Computed values

According to r2SCAN+rVV10, a C atom (bonded to H and 2 C, and to Mo of the surface; one of 2 alike) of intact adsorbed MgCp2 on adsorbate-free Mo (110) facet (at a coverage of 0.89/nm²) (remark: partly dissociated, with a bond stretched by over 18%) has a C-H bond distance of 1.09 Å, a shortest C–C bond of 1.43 Å, a longest C-C bond distance of 1.48 Å, a C–Mo(surf) bond length of 2.37 Å and a vertical offset Δz from the highest non-H atom of the pre-adsorption surface of 2.4 Å.
According to HSE06, Br migration by the interstitial mechanism in wurtzite ZnO (P63mc) (path: the lowest for long-range travel, charge -1) (remark: not checked against measurements) has a migration barrier of 0.84 eV.
According to r2SCAN+rVV10, the reaction Si-N + HBr → Si-Br + H-N of one molecule with one Si-N bond in Hf2Si2O5N2 (amorphous) (attack on Si bonded to 2 O and 2 N, at one 1.78 Å bond chosen for a low-energy TS, the leaving N linked to 1 Si and 3 Hf with angles of 98°, 112° and 136° to that bond) (remark: not checked against measurements; a learned potential made the glass; other bonds change too; the search is unsure in glasses with a metal) has a relative energy ΔE of the reactant complex (free gas + empty glass = 0) of 0.42 eV.
At the r2SCAN level, iridium on the tantalum site (Ir(Ta)) in Ta2C (tantalum carbide) (P-3m1, No. 164) (Δμi ≤ 0 and vacancy E_f ≥ 0 as the only bounds on the rich limits, no limits from other compounds) (remark: not checked against measurements) shows an Ir impurity formation energy in the Ta-rich limit, referenced to bulk Ir of 2.03 eV and an Ir impurity formation energy in the C-rich limit, referenced to bulk Ir of 0.94 eV.
According to r2SCAN, an In atom (neighbours O at 2.16, 2.16, 2.17, 2.20 and 2.22 Å; H at 1.85 Å; nearest metal Zn at 3.08 Å; 1.85 Å from the defect) at interstitial H (charge -1; as H on metal; nearest metals In at 1.9 Å, In at 1.9 Å, In at 3.1 Å, In at 3.3 Å and Zn at 3.4 Å) in amorphous In-Zn-O with In:Zn = 5:1 (remark: such values missed their lab check, which had only other elements; a learned potential made the glass; usually not the lowest form at this charge; the sign means little, as η is near 1) has a C_Q (e²qQ/h) of ¹¹⁵In of -117 MHz and an EFG asymmetry parameter η of 0.94.
According to ωB97M-V//ωB97X-D3(BJ), the gas-phase silylation ZnCl2 + Si2Cl6 → Zn(SiCl3)Cl + SiCl4 has an Eckart transmission coefficient for the highest-energy transition state at 100 °C of 1, an Eckart transmission coefficient for the highest-energy transition state at 200 °C of 1, an Eckart transmission coefficient for the highest-energy transition state at 300 °C of 1 and an Eckart transmission coefficient for the highest-energy transition state at 400 °C of 1.
At the r2SCAN level, RuSi (ruthenium silicide) (Pm-3m, No. 221) (tensile axis ∥ [210], all other σij = 0) shows a lowest phonon frequency at 5% tensile strain (small-supercell wavevectors, translational modes excluded, negative if imaginary) of 2.96 THz.
According to HSE06 on r2SCAN geometries, an H atom (neighbours Ga at 1.69 Å (which has 4 O), In at 1.91 Å (3 O); nearest O at 2.60 and 2.64 Å) at an O vacancy holding one H (charge 0; as H on metal; the missing O was bonded to 2 In and 1 Zn; nearest metals Zn at 1.9 Å, In at 1.9 Å, In at 2.9 Å, In at 2.9 Å and Ga at 3.2 Å) in amorphous In-Ga-Zn-O (In:Ga:Zn = 4:2:3) (remark: a learned potential made the glass; this form is never the stable one in HSE06) has an atomic s spin population ρs in the PAW sphere of 0.037 electrons.
According to ωB97X-D3(BJ), the reactant complex of the gas-phase protolysis Nb((CH3)3CN)(N(CH3)2)3 + CH3OH → Nb((CH3)3CN)(N(CH3)2)2(CH3O) + HN(CH3)2 (spin multiplicity 1) has a distance between the H and N atoms that become bonded in the reaction of 2.01 Å and a Mayer bond order for the hydrogen–nitrogen bond established in the course of the reaction of 0.03.
According to DD-PBE0 on HSE06 geometries, a complex of phosphorus on the carbon site and magnesium on the silicon site (P(C)–Mg(Si)) in 4H-SiC (4H polytype, charge +2, spin 3/2, on the quasi-cubic site of C and the quasi-cubic site of Si, about C3v symmetry, nucleus: Mg with 4 C at 2.09 to 2.36 Å and 1 P at 2.39 Å, part of the defect, 2.09 Å from the atom with the most spin) has a magnesium-25 quadrupole coupling constant eQV_zz/h of 2.80 MHz and a Voronoi atomic spin population ρ of 0.140 electrons.
According to ωB97M-V//r2SCAN+rVV10, the reaction O-Sb(OEt)2* + Te(SiMe3)2 → O-Sb(OEt)(Te(SiMe3))* + SiMe3(OEt) (ligand swap with a co-reactant; following O-H* + Sb(OEt)3 → O-Sb(OEt)2* + EtOH; the grafted Sb is bonded to one O of the surface) on α-cristobalite SiO2(101) with 4.9 single silanols per nm² (1.63 nm² cell) (remark: not checked against measurements; includes a rearrangement after desorption) has a desorption energy of the gaseous product of -0.13 eV.
According to ωB97X-D3(BJ), the entrance-channel complex of the gas-phase InHCl2 + AlH3 → InH2Cl + AlH2Cl exchange reaction (spin multiplicity 1) has an indium–chlorine distance for the bond that the reaction cleaves of 2.30 Å, an indium-chlorine bond order from Mayer analysis for the bond that the reaction breaks of 1.02, an aluminum–hydrogen distance for the bond that the reaction cleaves of 1.76 Å, an aluminum-hydrogen bond order from Mayer analysis for the bond that the reaction breaks of 0.52, a distance between the In and H atoms that become bonded in the reaction of 1.90 Å and a Mayer bond order for the indium–hydrogen bond established in the course of the reaction of 0.42.